Computed values

Within PBE+D3(BJ), ScSb3Se3Te3 [Cm] is found to have a density of 6.049 g/cm³, a mean distance to the nearest neighbour of 2.811 Å, a lattice constant a of 19.50 Å, a lattice constant b of 4.086 Å, a lattice constant c of 7.148 Å and a β of the conventional cell of 96.84 °. Within DFT (PBEsol), platinum silicide (PtSi) [Pm-3m] is found to have a density of states within about 0.2 eV of the Fermi level of 0.354 states/eV per atom and a mean Fermi velocity of 9.163 10⁵ m/s. SnEuN2 [P3m1] (-0.8% (0001) biaxial strain) was studied in DFT (PBEsol), where its net magnetic moment equals 1.65 μB per atom. Sc2PBr [P4/mmm] (at 8 GPa) was studied in DFT (PBEsol) (remark: without LO-TO splitting), where its highest zone-center phonon frequency equals 261 cm⁻¹.